Calculated properties

DFT-PBEsol gives ordered Mg<sub>0.6</sub>Zn<sub>0.4</sub>S (Immm) (uniaxial [010] strain of -3%, laterally clamped) a strain energy of 8.583 meV/atom and a uniaxial normal stress (compression negative) of -5.613 GPa.
PET-OMat-S (machine-learned potential) predicts that Sn2Si3Ge5 (C2) (-1% uniaxial strain along [100]) has a strain energy of 0.739 meV/atom and a uniaxial normal stress (compression negative) of -0.933 GPa.
PET-OMat-S (machine-learned potential) gives a two-dimensional crystal of ordered Zr<sub>0.5</sub>Ti<sub>0.5</sub>Te<sub>2</sub> (strained +3% along both in-plane axes) a strain energy of 12.19 meV/atom and a mean normal membrane stress (tension positive) of 1.417 N/m.
rigid-ion Morse (force field) gives ordered Sn<sub>0.5</sub>Ge<sub>0.5</sub>O<sub>2</sub> (Cmmm) (+2% (001) biaxial strain) a strain energy of 11.98 meV/atom and an average in-plane stress (tensile positive) of 8.716 GPa.
DFT-PBEsol predicts that Sc5InN6 (C2/m) (+1% biaxial strain in the (100) plane, other dimensions held) has a strain energy of 3.353 meV/atom and an average in-plane stress (tensile positive) of 4.913 GPa.
SevenNet-0 (machine-learned potential) gives Li<sub>2</sub>HfWO<sub>6</sub> (R3) ([0001] axis strained uniaxially by +3.6%) a strain energy of 7.236 meV/atom and a uniaxial normal stress (compression negative) of 5.921 GPa.
DFT-PBEsol predicts that BaPbSn<sub>2</sub>O<sub>6</sub> (Amm2) (-1.5% (100) biaxial strain) has a strain energy of 6.057 meV/atom and an average in-plane stress (tensile positive) of -4.798 GPa.
SevenNet-0 (machine-learned potential) predicts that ordered Ga<sub>0.5</sub>In<sub>0.5</sub>As<sub>0.5</sub>Sb<sub>0.5</sub> (R3m) ([0001] axis strained uniaxially by +1.5%) has a strain energy of 1.150 meV/atom and a uniaxial normal stress (compression negative) of 0.831 GPa.
DFT-PBEsol gives CuAu-ordered GaAs<sub>0.5</sub>Sb<sub>0.5</sub> (P-4m2) (+1.2% (001) biaxial strain) a strain energy of 1.974 meV/atom and an average in-plane stress (tensile positive) of 1.043 GPa.
MACE-MPA-0 (machine-learned potential) gives RuNbO<sub>4</sub> (Cmmm) ([100] axis strained uniaxially by +1.2%) a strain energy of 1.325 meV/atom and a uniaxial normal stress (compression negative) of 3.003 GPa.
GFN1-xTB (tight binding) gives Si<sub>3</sub>Ge<sub>2</sub>Sn (Imm2) ([100] axis strained uniaxially by -0.8%) a strain energy of 0.415 meV/atom and a uniaxial normal stress (compression negative) of -0.701 GPa.
DFT-PBE gives GeSiN<sub>2</sub>O (Cm) ([010] axis strained uniaxially by +2%) a strain energy of 3.332 meV/atom and a uniaxial normal stress (compression negative) of 4.265 GPa.